According to r²SCAN on HSE06 geometries, the (S_O–S_O) defect complex in α-quartz O2Si (charge +1, spin 1/2, about C2 symmetry, nucleus: O with 2 Si at 1.61 to 1.62 Å, 3.38 Å from the atom with the most spin, mean of 2 alike) has a quadrupole coupling eQVzz/h of ¹⁷O of -5.13 MHz and a net spin on the atom (in its Voronoi cell) of 0.007 electrons.
At the r²SCAN-D4//ωB97X-D3(BJ) level, the gas-phase dissociative ionization e⁻ + Ti(NMe2)2 → Ti(NMe2) + NMe2⁺ (rearranged) + 2 e⁻ (remark: not checked against measurements; a ground state's spin is unsure) shows a thermochemical threshold energy at 0 K of 9.47 eV.
According to HSE06 ΔSCF on r²SCAN+rVV10 geometries, an O atom (bonded to 2 Ge of the surface) of reacted O3 (split into O (on Ge) and O2 (on Ge)) on Ge(100)-(2×1), with one OH and one H on each dimer, and every OH on the same side of the row (coverage 0.78 per nm²) (remark: not checked against measurements; other products may be lower) has a core-level O 1s binding-energy shift (relative to O bonded to O in gaseous O3) of -6.73 eV.
According to ωB97M-V/SMD//B3LYP-D4, the aqueous reaction H2O2 + AlCl2(AsH2)(H2O) → H2O + AlCl2(OAsH2)(H2O) (undissociated molecules at 1 mol/L in pure water, no explicit solvent) (remark: checked against only a few measurements) has a Gibbs energy of reaction at 25 °C of -397.5 kJ/mol and an electronic energy of reaction of -410.5 kJ/mol.
At the HISS level, the As_Ga substitutional defect near the HfO2/GaAs(110) interface (7.1 Å into the GaAs from interface 2, the lower (110) face of GaAs against HfO2, at a site bonded to 4 As, Fermi level at the VBM of GaAs, against grey As and α-Ga) (remark: one site in one model; a hybrid's energy for a metal is a doubtful reference; not checked against measurements) shows a formation energy (charge +2) of 1.32 eV, a formation energy (charge +1) of 1.89 eV, a formation energy (charge 0) of 2.87 eV, a formation energy (charge -1) of 4.66 eV and a formation energy (charge -2) of 6.24 eV.
According to r²SCAN ΔSCF on r²SCAN+rVV10 geometries, an N atom (in C6H18N3Sn; bonded to 2 C and Sn) of reacted Sn(NMe2)4 (split into C6H18N3Sn (on Ni and Si) and C2H6N (on Si)) on bare Pnma-NiSi(010) (shortest cell edge along b) (surface concentration Γ = 0.44 nm⁻²) (remark: not checked against measurements; the thin slab distorts; the surface is metastable, as it has a lower form; other products may be lower; a charge-transfer final state, so the main line may lie higher) has a core-level N 1s binding-energy shift (relative to N bonded to 2 C and Sn in gaseous Sn(NMe2)4, after adding the adsorbate-free surface's work function) of -0.65 eV and a final-state (screening) part of the N 1s shift (relative to N bonded to 2 C and Sn in gaseous Sn(NMe2)4, after adding the adsorbate-free surface's work function) of -1.82 eV.
At the r²SCAN ΔSCF on r²SCAN+rVV10 geometries level, a C atom (bonded to 3 H and Si; C-Si 1.85 Å; one of 2 alike) of intact adsorbed SiMe3(NMe2) on unpassivated Si(111) surface in the 2×2 adatom–rest-atom structure (surface concentration Γ = 0.65 nm⁻²) (remark: its lab check passed, but had no case like this; the real surface's full reconstruction is left out) shows a core-level C 1s binding energy (from the vacuum level of the adsorbate-free surface, calibrated to one measured line) of 289.80 eV.
According to DFT-LDA, the polar Pca2₁ phase of HfO2 with 6.25 cat.% Sn ((001) film, 0% biaxial strain, Hf30Sn2O64 SQS cell, homogeneous polarization switching via Pbcm with O crossing the cation planes) (remark: not checked against measurements) has a switching barrier of 166.1 meV per formula unit, an energy of the reversed state relative to the start, with the dopants left in place of 0.2 meV per formula unit and a spontaneous polarization (half the charge switched along c) of 68.6 μC/cm².
At the ωB97M-V/SMD//B3LYP-D4 level, aqueous-phase Ga–O bond scission by HF2⁻ in the gallium silicate model cluster [Ga(OH)3-OSi(OH)3]⁻ (explicit solvation by 3 further H2O, 1 mol dm⁻³ etchant, mechanism in which the metal first coordinates the new ligand) (remark: this method missed its lab check; the change with temperature is unreliable; continuum solvation is poor at so high a charge; the metal has fewer neighbors than in many solids, so may react far more easily than its film; the metal may hold too few waters; ωB97M-V's barriers on metals are below measured ones; forms with a further bridge, which can be much lower, were left out) shows a Gibbs energy barrier at 80 °C (largest rise from the reactants or any minimum reached first) of 38.4 kJ/mol and a log10 of the Eyring rate per bond in s⁻¹ (80 °C, 1 mol/L of etchant) of 7.2.
According to r²SCAN+rVV10, the reaction Al-O + NH3 → Al-NH2 + H-O of one molecule with one Al-O bond in a-Al3O3N (at one 1.78 Å bond picked for a low transition state and for a low product, with the attacked Al bonded to 4 O and 1 N, and the leaving O to 3 Al at angles of 131° and 134° to the bond, in the product) (remark: a learned potential made the glass; other bonds change too; the attacked bond doesn't fully break) has a Bader charge of the attacked Al of 2.50 e, a Bader charge of the leaving O of -1.54 e, a Bader charge of the molecule's N of -1.66 e and a Bader charge of the transferred H of 0.64 e.
At the r²SCAN+rVV10 level, the 8-formula-unit CaTiO3 perovskite supercell with 4 Nd substituted for Ca and 4 Al for Ti (SQS, no configurational averaging, zero stress, space group: P1, pseudocubic axes: a ≤ b ≤ c) (remark: not checked against measurements; the perovskite cell's tilts and polarity may come from its cation order) shows a mean bond angle at the anions that join octahedra of 159.5 degrees and a largest deviation of a cell angle from 90° of 0.1 degrees.
According to HSE06-D3(BJ)//r²SCAN+rVV10 with a ωB97M-V cluster correction, the etch step (*N)Si(OH)3 + H2O(g) → *NH + Si(OH)4(g) (H2O breaking the last Si-N back bond, with a neighbouring group of the surface as the proton's relay; once the site has reacted with 2 H2O) on β-Si3N4(0001) slab capped with 6.0 NH2/nm² and 6.0 NH/nm² (supercell cross-section 1.50 nm²) (remark: not checked against measurements) has an adsorption energy before reaction (negative if bound) of -0.55 eV, a reaction energy (from the separated reactants to the separated products) of -0.03 eV, a reaction energy (from the separated reactants to the adsorbed products, before desorption) of -1.16 eV and a desorption energy of the gaseous product of 1.14 eV.
At the BEEF-vdW on rev-vdW-DF2 geometries level, an ordered monolayer of the amine C10H6F17N (R-NH2 → RNH2*, R = 1H,1H,2H,2H-perfluorodecyl) on bare Ir(111) surface (Γ = 2.24 molecules nm⁻², 1/cell) (remark: not checked against measurements; a thicker slab probably binds a little more strongly) shows a reaction energy per molecule (from the uncoated surface and the gas, negative if favourable) of -1.70 eV.
According to RPBE, Si-segregated Ru(0001)/TiN(001) coincidence interface (1 solute per 1.01 nm², 16:11 surface unit cell match, twist angle 4.3°, TiN strain 3.1% and -0.2%) (remark: the same calculation in r2SCAN missed its lab check; an idealized interface, with no sites tried inside the TiN) has a Rice-Wang change in the work of separation per solute atom (negative if embrittling) (solute on the Ru fracture surface) of 0.05 eV.
According to DD-r²SCAN, a N_O center in C-type O3Sc2 (μ_tot(q = +1) = 0 μB, μ_tot(q = 0) = 1 μB) (remark: a lower electronic state was found; the carrier changes its orbital on the way; one vibration describes it poorly; from an extrapolated curve; such barriers missed their lab check, and real ones can be far lower) has a classical capture barrier from the configuration-coordinate curves (electron capture at charge +1) of 0.01 eV.
According to DD-RSH-CAM, a S_N center in CN4Si2 (space group Aea2) (Wyckoff 8b site, 1-fold coordinated by C, mean neighbour distance 1.21 Å) (remark: the carriers may be the host's own; a charge may not be stable; this method missed its lab check) has a transition level above valence band (-1/-2) of 6.01 eV and a transition level below conduction band (-1/-2) of 1.45 eV.
At the r²SCAN with HSE06 band edges level, Re on Pb's site in PbZrO3 (space group Pbam) (on the 4h site with 8 O neighbours at a mean 2.73 Å) (remark: spin-orbit coupling matters here, and is left out; less sure for a partly filled d or f shell; an unsure finite-size correction; the host's gap is unsure) shows a transition level above valence band (+5/+4) of 1.25 eV and a transition level below conduction band (+5/+4) of 2.61 eV.
At the r²SCAN+rVV10//rev-vdW-DF2 level, the splitting of surface-bound SiH2Cl2 into adsorbed SiHCl2 and one hydrogen adatom on the silicon-terminated (111) face of CoSi2 precovered with 5.4 cobalt atoms per square nanometer (cell cross-section 1.12 nm^2) (remark: not checked against measurements; may include the slab's own magnetism; an adsorbed state may be short-lived; it may split as it lands) shows a reaction energy (each species adsorbed separately) of -0.25 eV.
At the optB88-vdW//rev-vdW-DF2 level, the reaction 2 MoF6(g) + 4 (CH3)3CNH2(g) → Mo2N(s) + 4 CH3C(CH2)CH3(g) + 3/2 N2(g) + 12 HF(g) (remark: this method missed its lab check, putting depositions too far uphill) shows an electronic reaction energy of 8.39 eV, a reaction free energy with each gas at 1 bar (200 °C) of -0.57 eV, a reaction free energy with each gas at 1 bar (300 °C) of -2.25 eV and a reaction free energy with each gas at 1 bar (400 °C) of -3.94 eV.
According to optB88-vdW//rev-vdW-DF2, the splitting of surface-bound Al(CH3)2Cl into adsorbed Al(CH3)2 and one chlorine adatom on the aluminum-terminated (110) face of Al3Ta precovered with 7.2 bromine atoms per square nanometer (cell cross-section 1.4 nm^2) (remark: the same calculation in rev-vdW-DF2 missed its lab check on clean surfaces' barriers; the layer has a lower arrangement that the search missed; the surface itself rearranges; counts from the reactant's rearranged layer; may include a further rebuilding of the surface; any barrier to entering the layer is left out) has an energy of the transition state relative to the gas-phase reactant of -0.08 eV.
According to PBEsol on HSE06 geometries, an Os_Al center in corundum (Al2O3) (charge +2, spin 3/2, about C3 symmetry, nucleus: Al with 6 O at 1.84 to 1.98 Å, 3.52 Å from the atom with the most spin, mean of 3 alike) has a net spin on the atom (in its Voronoi cell) of 0.004 electrons.
According to r²SCAN ΔSCF on r²SCAN+rVV10 geometries, an N atom (in C4H12HfN2; bonded to 2 C and Hf, and to Hf of the surface) of the adsorbed product of the step O-H* + O-Hf(NMe2)3* → (O)2Hf(NMe2)2* + HNMe2 (earlier: Hf(NMe2)4 binds at O-H and loses NMe2 as HNMe2) on amorphous HfO2 with 6.7 OH groups/nm² (surface concentration Γ = 0.84 nm⁻²) (remark: its lab check passed, but had no case like this; one small patch, and a learned potential made the glass; the product may have lower forms) has a core-level N 1s binding energy (from the vacuum level of the adsorbate-free surface, calibrated to one measured line) of 402.23 eV.
According to harmonic transition-state theory on RPBE//rev-vdW-DF2, the conversion of the ethyl ligand to ethylidene, Ru(C2H5)Cp(CO)2* → Ru(CH3CH)Cp(CO)2* + H*, on Ru(10-15) bearing 8.9 CO per nm² (cell cross-section 1.69 nm^2) (remark: any barrier to entering the layer is left out; may be too fast, as any rise to the separated fragments isn't counted) has a log10 of the reaction probability per collision from the gas (300 °C, if the layer doesn't block it) of -26.0.
At the HSE06 on r²SCAN geometries level, an O atom (bonded to 4 In at 2.10 to 2.49 Å) (the lower in coupling of 2 such) in amorphous In2O3 (quenched sample no. 6, free of defects) (remark: such values missed their lab check; a learned potential made the glass) shows a quadrupole coupling C_Q of ¹⁷O of 2.54 MHz.